Simulation summary

formula, case, method, remark, harmonic vibrational wavenumber ν̃ [cm⁻¹]
α-cristobalite SiO2(101) with 4.9 single silanols per nm², "band of the bend of OH bonded to Si (mixed with the Si-O stretch of OH bonded to Si; the higher in wavenumber of 2 such; one mode per cell) at the reacting site before the step O-HfCl3* + tBuOH → O-HfCl2(OtBu)* + HCl (earlier: HfCl4 binds at O-H and loses Cl as HCl), 1.6 nm² cell", r2SCAN+rVV10, such values missed their lab check in r2SCAN+rVV10, 911